We ran r²SCAN+rVV10 on a substrate-free HfO2 film with a thickness of 5 cation layers, cut parallel to the (111) plane of the polar Pca21 crystal (polar axis c, at +1.5% biaxial strain, with 1 × (OH⁻ added on the positive face and H⁺ added on the negative face) per 46 Å² cell) (remark: not checked against measurements) and found that its cation layer 1 effective coordination number (layers numbered from the +P face) is 5.9, its cation layer 2 effective coordination number (layers numbered from the +P face) is 6.7, its cation layer 3 effective coordination number (layers numbered from the +P face) is 6.8, its cation layer 4 effective coordination number (layers numbered from the +P face) is 6.7 and its cation layer 5 effective coordination number (layers numbered from the +P face) is 5.8.
We ran rev-vdW-DF2 with HSE06 band edges on cerium replacing gallium in β-gallium oxide [No. 12] (on the 4i site with 6 O neighbours at a mean 2.00 Å, with the pure elements as reservoirs) (remark: not checked against measurements) and found that its formation energy for EF in the middle of the band gap is -3.29 eV and its most stable charge state with the Fermi level at midgap is 1 e.